Calculated properties

Within DFT-PBEsol, Sn₅Sc₂ (Pmmn) is found to have a compression modulus of 70 GPa.

AlCu₂S₃ (Cc) was studied in DFT (r2SCAN), where its compression modulus equals 86 GPa.

Cr₅Ba₅O₁₄ (P3̄m1) was studied in DFT (r2SCAN), where its compression modulus equals 105 GPa.

Within DFT (r2SCAN), TcFe5 (P4/mmm) is found to have a compression modulus of 185 GPa.

InNi₆Cr (P4/mmm) was studied in DFT (r2SCAN), where its compression modulus equals 182 GPa.

Within DFT (r2SCAN), Al₁₄Mg₃O₂₄ (Cm) is found to have a compression modulus of 201 GPa.

Within DFT (r2SCAN), FeW (Pm3̄m) is found to have a compression modulus of 248 GPa.

Zr6Tc5Au (Immm) was studied in DFT (r2SCAN), where its compression modulus equals 175 GPa.

Within r²SCAN+rVV10, ordered Mg₀.₅Hg₀.₂₅Zn₀.₂₅Se (I4̄2m) is found to have a compression modulus of 55 GPa.

Within DFT (r2SCAN), MnLiCl₃ (R3̄) is found to have a compression modulus of 34 GPa.

Within DFT (r2SCAN), YBi3O6 (R-3) is found to have a compression modulus of 54 GPa.

Within r²SCAN+U, Ni₆GeO₈ (Fm3̄m) is found to have a compression modulus of 186 GPa.